Computed values

HSE06 ΔSCF predicts that an O atom (bonded to 1 C at 1.40 Å, 1 Ga at 2.02 Å and 1 Al at 2.03 Å; bonded to the added C; 0.2 Å into the amorphous InGaZnO4 from the interface) at C on O's site with added H (charge +4; spin moment 1 μB; 0.4 Å into the amorphous InGaZnO4 from the interface) in a stack of a-Al2O3/a-InGaZnO4 stack (remark: atoms' shifts narrowly missed their lab check; one small model of the interface; the mean of any spin-split line; includes a wider rearrangement of the stack; atoms move off their sites; a lower structure may be missing) has a core-level O 1s binding-energy shift (relative to the same atom without the defect) of 1.76 eV.
r²SCAN ΔSCF gives an O atom (of a hydroxyl; neighbours Zn at 2.05 Å (which has 3 O), In at 2.14 Å (5 O); H at 0.973 Å; 0.97 Å from the defect) at interstitial H (charge -1; as a hydroxyl; nearest metals Zn at 2.6 Å, In at 2.8 Å, Ga at 2.9 Å, Ga at 2.9 Å and In at 3.1 Å) in a-InGaZnO4 (low density, 5.53 g/cc) (remark: a learned potential made the glass; it may ionize in a larger cell; metals trap two of the electrons, and in HSE06 such forms are almost never as stable as charge +1; without the cell's charged background, about 0.2 eV higher per unit of positive charge) a core-level O 1s binding-energy shift (relative to its element's mean in the defect-free film) of 0.18 eV.
r²SCAN ΔSCF on r²SCAN+rVV10 geometries gives an O atom (in C3NiO3; bonded to C; O-C 1.17 Å; one of 2 alike) of the adsorbed product of the step Ni(CO)4 → Ni(CO)3* + CO* on pristine Ru(0001) (areal coverage of 0.99 per square nanometer) (remark: not checked against measurements; the product may have lower forms) a core-level O 1s binding-energy shift (relative to O bonded to C in gaseous Ni(CO)4, after adding the adsorbate-free surface's work function) of -3.97 eV, an initial-state part of the O 1s shift (relative to O bonded to C in gaseous Ni(CO)4, after adding the adsorbate-free surface's work function) of -0.77 eV and a final-state (screening) part of the O 1s shift (relative to O bonded to C in gaseous Ni(CO)4, after adding the adsorbate-free surface's work function) of -3.20 eV.
r²SCAN ΔSCF on HSE06 geometries gives an O atom (bonded to 2 Si at 1.62 Å with an angle of 152°; 3.3 Å from the defect's centre; 1.0 Å into the amorphous SiO2 from the Si/SiO2 interface at the channel's upper face) at a Si dangling bond (backed by three Si) (charge +1; 1.0 Å into the Si from the Si/SiO2 interface at the channel's upper face) in a stack of HfO2/SiO2 doped with Al on (001)-oriented Si (remark: atoms' shifts narrowly missed their lab check; one small model of the interface) a core-level O 1s binding-energy shift (relative to the mean line inside the amorphous SiO2 on the channel's upper face without the defect) of -0.60 eV.
PBEsol ΔSCF on HSE06 geometries gives an O atom (bonded to 1 Ga at 1.89 Å, 1 Zn at 1.99 Å and 1 Hf at 2.10 Å; 0.7 Å into the amorphous InGa3Zn2O8 from the interface) in a stack of a-HfO2/a-InGa3Zn2O8 stack (remark: atoms' shifts narrowly missed their lab check; one small model of the interface) a core-level O 1s binding-energy shift (relative to the mean line inside the amorphous InGa3Zn2O8) of -0.46 eV, an initial-state part of the O 1s shift (relative to the mean line inside the amorphous InGa3Zn2O8) of -0.38 eV and a final-state (screening) part of the O 1s shift (relative to the mean line inside the amorphous InGa3Zn2O8) of -0.08 eV.
r²SCAN ΔSCF gives Si on the In site paired with Si on the In site (Si_In–Si_In) in bixbyite In2O3 (charge +2, on the In site with 6 O at 2.13 to 2.23 Å, atom: O with 1 Si at 1.69 Å and 2 In at 2.35 to 2.48 Å, 1.7 Å from the defect) (remark: such values missed their lab check) a core-level O 1s binding-energy shift (relative to the perfect crystal) of 1.14 eV, an initial-state part of the O 1s shift (relative to the perfect crystal) of 0.80 eV and a final-state (screening) part of the O 1s shift (relative to the perfect crystal) of 0.34 eV.
HSE06 ΔSCF on r²SCAN geometries gives an O atom (of a hydroxyl; neighbours Ga at 1.92 Å (which has 5 O), In at 2.29 Å (6 O), In at 2.43 Å (5 O); H at 1.004 Å; 1.0 Å from the defect) at interstitial H (charge -1; as a hydroxyl; nearest metals Ga at 2.4 Å, Zn at 2.6 Å, Zn at 2.6 Å, In at 2.8 Å and Ga at 2.9 Å) in amorphous In-Ga-Zn oxide (In:Ga:Zn = 2:2:1) (remark: a learned potential made the glass; it may ionize in a larger cell; metals trap two of the electrons, and in HSE06 such forms are almost never as stable as charge +1; without the cell's charged background, about 0.2 eV higher per unit of positive charge) a core-level O 1s binding-energy shift (relative to its element's mean in the defect-free film) of 1.27 eV.
PBEsol ΔSCF on HSE06 geometries predicts that an O atom (bonded to 2 Hf at 2.09 to 2.10 Å and 1 Zr at 2.21 Å; 2.5 Å from the defect's centre; 5.5 Å into the orthorhombic Hf0.5Zr0.5O2 from the interface) at an O vacancy (charge +2; 3.0 Å into the orthorhombic Hf0.5Zr0.5O2 from the interface) in a stack of orthorhombic Hf0.5Zr0.5O2(100) on amorphous SiO2 (remark: atoms' shifts narrowly missed their lab check; one small model of the interface; the alloy is an ordered stand-in) has a core-level O 1s binding-energy shift (relative to the same atom without the defect) of 0.51 eV, an initial-state part of the O 1s shift (relative to the same atom without the defect) of 0.58 eV and a final-state (screening) part of the O 1s shift (relative to the same atom without the defect) of -0.07 eV.